| compound | case | method | remark | result |
|---|---|---|---|---|
| CHCHCCH2O_ads on ruthenium (10-15) | - | rev-vdW-DF2 | - | net Bader charge on the adsorbate -1.12 e; work function change on adsorption (one adsorbate per 1.35 nm²) -0.29 eV; highest harmonic wavenumber of the adsorbate 2975 cm-1 |
| CH3NCNCH3 adsorbed on the Si-terminated CoSi2(111) surface precovered with 16.1 Si atoms/nm² | 1.12 nm² cell | rev-vdW-DF2 | - | net Bader charge on the adsorbate -1.22 e; work function change on adsorption -0.40 eV; highest harmonic wavenumber of the adsorbate 3011 cm-1 |
| CHCHCHCH on the Al-terminated (001) surface of θ-phase CuAl2 | - | rev-vdW-DF2 | - | net Bader charge on the adsorbate -2.82 e; work function change on adsorption (one adsorbate per 1.46 nm²) -0.10 eV; highest harmonic wavenumber of the adsorbate 2971 cm-1 |
| CH3CCHCCH2 on the Co/Si-terminated (100) surface of CoSi | - | rev-vdW-DF2 | - | net Bader charge on the adsorbate -1.76 e; work function change on adsorption (one adsorbate per 1.17 nm²) -0.53 eV; highest harmonic wavenumber of the adsorbate 2988 cm-1 |
| Al(dmap)(CH3) adsorbed on Al/Ni-terminated NiAl(110) | dmap: 1-dimethylamino-2-propoxide | rev-vdW-DF2 | - | net Bader charge on the adsorbate 0.36 e; work function change on adsorption (one adsorbate per 0.94 nm²) -1.83 eV; highest harmonic wavenumber of the adsorbate 3065 cm-1 |
| SiF4 adsorbed at the hydroxylated (111) facet of bixbyite-structured Y2O3 bearing 3.1 bridging OH groups per nm² | coverage 0.52 per nm², intact | r2SCAN+rVV10 | - | net Bader charge on the adsorbate -0.12 e; vacuum level shift on adsorption 0.65 eV |
| SiH2Cl2 on the clean rutile TiO2(110) surface | coverage 0.87 per nm², intact | r2SCAN+rVV10 | at best metastable, as a reacted form is lower in r2SCAN+rVV10 | net Bader charge on the adsorbate 0.06 e; vacuum level shift on adsorption -0.74 eV |
| MoOF on the (110) surface of molybdenum precovered with 8.9 carbon atoms per nm² | 1.12 nm² cell | rev-vdW-DF2 | the surface itself rearranges; the layer rearranges into a higher form than its reference, and a lower one may exist; an adsorbed state may be short-lived; the layer has a lower arrangement that the search missed; may include a further rebuilding of the surface | net Bader charge on the adsorbate -0.74 e; work function change on adsorption -0.31 eV; highest harmonic wavenumber of the adsorbate 465 cm-1 |
| acetic acid adsorbed on bare β-Si3N4(0001) | coverage 0.67 per nm², intact | r2SCAN+rVV10 | the surface is metastable, as it has a lower form; at best metastable, as a reacted form is lower in r2SCAN+rVV10 | net Bader charge on the adsorbate -0.42 e; vacuum level shift on adsorption -0.09 eV |
| AlMeCl2 adsorbed on hydroxylated monoclinic HfO2(-111), with 2.3 terminal OH and 2.3 bridging OH per nm² | coverage 0.76 per nm², intact | r2SCAN+rVV10 | a bond of the surface opens | net Bader charge on the adsorbate 0.18 e; vacuum level shift on adsorption 0.41 eV |
| atomic Cl adsorbed on fluorinated α-Al2O3(1-102), with 8.2 terminal F and 8.2 bridging F per nm² | coverage 0.82 per nm² | r2SCAN+rVV10 | the surface is metastable, as it has a lower form; a bond of the surface opens | net Bader charge on the adsorbate -0.11 e; vacuum level shift on adsorption -1.41 eV; magnitude of the adsorbate's Hirshfeld spin moment 0.74 μB |
| B2H6 adsorbed on α-cristobalite SiO2(101) with 4.9 Si-CH3 per nm² | coverage 0.61 per nm², intact | r2SCAN+rVV10 | - | net Bader charge on the adsorbate 0.00 e; vacuum level shift on adsorption -0.01 eV |
| star-C4 adsorbed on Al/Rh-terminated RhAl(110) | star-C4: three bare carbon atoms around a fourth | rev-vdW-DF2 | - | net Bader charge on the adsorbate -2.43 e; work function change on adsorption (one adsorbate per 1.01 nm²) 0.10 eV; highest harmonic wavenumber of the adsorbate 1080 cm-1 |
| AlHI on the Al/Ir-terminated (110) surface of IrAl | - | rev-vdW-DF2 | a bond is so stretched that an adsorbate may be little more than its pieces; some starts fell apart, so it may be short-lived | net Bader charge on the adsorbate 0.99 e; work function change on adsorption (one adsorbate per 1.02 nm²) -0.05 eV; highest harmonic wavenumber of the adsorbate 1960 cm-1 |
| SiMe3(OMe) adsorbed on bare W(110) | coverage 0.88 per nm², intact | r2SCAN+rVV10 | - | net Bader charge on the adsorbate -0.08 e; work function change on adsorption -1.36 eV |
| SiClCH3 adsorbed on Ni(111) | - | rev-vdW-DF2 | - | net Bader charge on the adsorbate 0.35 e; work function change on adsorption (one adsorbate per 0.85 nm²) -0.54 eV; highest harmonic wavenumber of the adsorbate 3031 cm-1 |
| acetylacetone (enol) adsorbed on bare Ta(110) | coverage 0.81 per nm², intact | r2SCAN+rVV10 | - | net Bader charge on the adsorbate -1.93 e; work function change on adsorption -1.06 eV |
| iPrOH adsorbed on bare Si(100), with buckled dimers (p(2×2)) | coverage 0.85 per nm², intact | r2SCAN+rVV10 | - | net Bader charge on the adsorbate -0.07 e; vacuum level shift on adsorption -1.01 eV |
| HI adsorbed on a free monolayer of MoS2 | coverage 0.72 per nm², intact | r2SCAN+rVV10 | - | net Bader charge on the adsorbate 0.00 e; vacuum level shift on adsorption -0.11 eV |
| CHF3 adsorbed on bare C54-TiSi2(001) | coverage 0.64 per nm², intact | r2SCAN+rVV10 | the thin slab distorts; the surface is metastable, as it has a lower form | net Bader charge on the adsorbate -0.05 e; work function change on adsorption -0.09 eV |
| clean TiN(100) with adsorbed TiCl4 | coverage 0.86 per nm², intact | r2SCAN+rVV10 | - | net Bader charge on the adsorbate -0.97 e; work function change on adsorption 1.22 eV |
| adsorbed SiH on Ni–Si-terminated NiSi(010) (lattice constants ordered b < a < c) | - | rev-vdW-DF2 | - | net Bader charge on the adsorbate 0.19 e; work function change on adsorption (one adsorbate per 1.16 nm²) -0.09 eV; highest harmonic wavenumber of the adsorbate 2072 cm-1 |
| RhCl(PF3)2 on the (111) surface of rhodium precovered with 10.2 silicon atoms per nm² | 1.57 nm² cell | rev-vdW-DF2 | an adsorbed state may be short-lived; it may split as it lands | net Bader charge on the adsorbate -1.09 e; work function change on adsorption -0.03 eV; highest harmonic wavenumber of the adsorbate 845 cm-1 |
| CH2NH2 adsorbed on Mo/N-terminated β-Mo2N(001) | - | rev-vdW-DF2 | the program warned about an electronic state | net Bader charge on the adsorbate -0.34 e; work function change on adsorption (one adsorbate per 1.08 nm²) -0.50 eV; highest harmonic wavenumber of the adsorbate 3413 cm-1 |